| crystal | system | method | remark | result |
|---|---|---|---|---|
| a-InGaO (In:Ga = 3:1) | O atom (bonded to 4 In; 3.74 Å from the defect) at an O vacancy holding two H (charge 0; as two H on metals; the missing O was bonded to 3 In; nearest metals In at 1.9 Å, In at 2.1 Å, In at 2.1 Å, In at 3.7 Å and In at 3.7 Å) | LAK on r2SCAN geometries | such values missed their lab check; a learned potential made the glass | NQCC C_Q for ¹⁷O -1.72 MHz |
| low-density amorphous InGaZnO4 (5.24 g/cm³) | O atom (neighbours Ga at 1.83 Å (which has 4 O), Zn at 1.88 Å (3 O), Zn at 1.90 Å (3 O); 3.28 Å from the defect) at an O vacancy (charge 0; the missing O was bonded to 1 In and 2 Zn; nearest metals In at 1.7 Å, Zn at 1.7 Å, Zn at 2.9 Å, Ga at 3.1 Å and Ga at 3.3 Å) | HSE06 on r2SCAN geometries | such values missed their lab check; a learned potential made the glass | NQCC C_Q for ¹⁷O 5.68 MHz; EFG asymmetry parameter η 0.18 |
| In-Ga-Zn oxide (amorphous, 2:2:1 metal atomic ratio) | O atom (bonded to 3 In; 2.97 Å from the defect) at interstitial H (charge -1; as a hydroxyl; nearest metals Zn at 2.5 Å, In at 2.7 Å, In at 2.8 Å, Ga at 2.9 Å and Zn at 2.9 Å) | LAK on r2SCAN geometries | such values missed their lab check; a learned potential made the glass; it may ionize in a larger cell; metals trap two of the electrons, and in HSE06 such forms are almost never as stable as charge +1; includes a lasting rearrangement of the glass | NQCC C_Q for ¹⁷O 5.53 MHz |
| In-Ga-Zn oxide (amorphous, 5:1:6 metal atomic ratio) | O atom (bonded to 1 In and 3 Zn at 1.97 to 2.12 Å), no defects, quench #1 | LAK on r2SCAN geometries | such values missed their lab check; a learned potential made the glass | NQCC C_Q for ¹⁷O 3.06 MHz |